First-principles data

[r2SCAN ΔSCF with a full core hole] surface of HO–Si–O–Si–CN dimers strained by +1%: N 1s shift = -0.84 eV, Si 2p shift of the left atom = 1.32 eV
[r2SCAN+rVV10, against HSE06's band edges] RbBi2Br7 (P-1), interstitial H: defect's donor level, below the conduction-band bottom = 1.41 eV, defect's acceptor level, above the valence-band top = 2.29 eV
[DFT-r2SCAN] RbScO2 (R-3m): formation energy = -2.93 eV per atom
[PBE-D3] HF/trifluoroacetic acid at 200 °C and 10000 Pa (remark: the pressure is the additive's, beside 1,000 Pa of HF): helper's saddle energy on nitride = -0.64 eV, helper's share of the nitride's rate = 0.99, log10 of the nitride's etch rate in nm/min = 1.26, log10 of the selectivity for nitride = 5.62
[PBE] Cu3Ag/Cu(111) surface at 10000 Pa and 400 °C (remark: counted from water less hydrogen): energy of adsorbed O = 1.08 eV
[DFT-HSE06] PbCd2F6 (P-31m): calculated least direct gap = 5.26 eV
[r2SCAN+rVV10] Be3Te2Cl2 (I-42d, no. 122): magnetic moment = 0.00 μB per atom
[DFT-r2SCAN] fergusonite lanthanum niobate, neutral V_O defect: change of the net moment by a vacancy = 0.00 μB
[r2SCAN+D4] thorium nitride chloride (ThNCl) (P4/nmm, no. 129): density = 8.06 g/cm³, energy above competing phases = -323 meV/atom
[CCSD(T) embedded in MP2] (CH3)2AsH at a Si–Ge heterodimer on −2%-strained Si(100): binding energy of the intact molecule = 1.40 eV, barrier to moving the hydrogen = 0.740 eV, binding energy of the split molecule = 2.61 eV, energy released on splitting = 1.21 eV
[DFT-r2SCAN] Ca3Li2S4 (C2/c, no. 15): formation energy = -2.03 eV per atom
[DFT-r2SCAN] LaCu2 (P6/mmm), (0001) surface: surface energy = 1.14 J/m²
[DFT-r2SCAN] AlPt2Li (110) (Fm-3m, no. 225): surface energy = 1.41 J/m²
[DFT-r2SCAN] Ce2PON (P3m1): volume = 17.9 Å³ per atom
[DFT-r2SCAN] Ge in Si(001) at −1% strain under Br at Δμ = −0.45 eV: surface energy = 0.796 J/m², mean surface stress = 0.0278 N/m, distance to a phase boundary = 0.59 eV, segregation energy = -0.0295 eV
[DFT-HSE06] polar HfO2 with an O_3c vacancy next to Sc (Δμ(O) = −2 eV): depth of the first electron = 2.11 eV, relaxation energy of the first electron = 1.13 eV, optical depth of the first electron = 3.24 eV, correlation energy U = 0.486 eV, binding energy = 0.928 eV
[DFT-r2SCAN] TlInF6 (R-3): density-of-states mass of the electrons = 0.54 mₑ, electron mass in the lightest direction = 0.51 mₑ, electron mass in the heaviest direction = 0.57 mₑ, electrons' distance to the next band at their edge = 5.00 eV, density-of-states mass of the holes = 14.67 mₑ, hole mass in the lightest direction = 4.18 mₑ
[DFT-r2SCAN] PtSmGe (101) (Pnma, no. 62): work function = 2.99 eV
[DFT-r2SCAN] Ba2Sb (I4/mmm, no. 139): formation energy = -1.09 eV per atom
[PBE] (111)-oriented gold surface: lowest exchange energy with the second layer = 0.00 eV, height of OH above the scaling line = 0.13 eV, overpotential of oxygen reduction = 0.749 V, dissolution potential = 1.50 V
[DFT-r2SCAN] tetragonal germanium arsenide (101): surface energy = 0.34 J/m²
[DFT-r2SCAN] Zn2Pr4P2O5 (P6_3mc, no. 186): density = 6.16 g/cm³, energy above competing phases = 37 meV/atom
[DFT-PBE] Cu epilayer grown at 0.02 monolayers/s on a (100)-oriented Cu substrate at 300 K: terrace barrier = 0.553 eV
[DFT-r2SCAN] CaTi(BO3)2 (R-3): electronic permittivity by r2SCAN = 3.80
[r2SCAN+rVV10] PaAg3Te4 (P-43m, no. 215): volume = 34.3 Å³ per atom
[DFT-r2SCAN] HfSiO4 (I41/amd): formation energy = -3.47 eV per atom; vs experiment: formation enthalpy = -2050.6 kJ/mol (hafnon (zircon structure), 298 K, drop solution calorimetry)
[r2SCAN+rVV10, against HSE06's band edges] RbLaSe2 (R-3m), As on Se's site: defect's acceptor level, above the valence-band top = 1.48 eV, defect's deepest level, from the nearer band edge = 1.48 eV
[DFT-PBE] CaF2-type In2Au (331): work function = 4.08 eV
[r2SCAN+rVV10] Ba3AuN (Pm-3m), (211) surface, another cut (remark: perhaps lowered by a distortion): surface energy = 0.41 J/m²
[DFT-r2SCAN] NaGe2N3 (Imm2): formation energy = -0.27 eV per atom
[DFT-PBE] Ti Σ7(21-30) grain boundary with Ni and Ru solutes: boundary energy = -0.310 J/m², work of separation = 3.51 J/m², segregation energy = -1.06 eV per solute, segregation energy of the least bound solute = -1.10 eV
[DFT-r2SCAN] Bi2CeCaO6 (P-1, no. 2): volume = 16.1 Å³ per atom